Calculated properties

We ran HSE06@PBE on a sheet of claudetite (As2O3) [P21/c] (1 layer) and found that its IP is 6.9 eV.